Calculated properties

Formula & System & Method & Remark & net number of Co atoms deposited per unit area per cycle at 400 °C [atoms/nm²] & net number of Si atoms deposited per unit area per cycle at 400 °C [atoms/nm²] \\
\hline
CoSi2 thermal ALD with alternating CoH(PF3)4 and SiH2I2 pulses, CoH(PF3)4 first, on CoSi2(110) with mixed Co–Si termination & doses: 10 Pa for 2 s then 100 Pa for 10 s, with 5 s purges & a mean-field microkinetic model on RPBE//rev-vdW-DF2 (worse than guessing on published processes) & this model missed its lab check; growth from the precursor alone may be false; some by-products' volatility is assumed; no growth of CoSi2; that may be false, as this functional puts deposition too far uphill; not yet steady & 0.0053 & 0.011 \\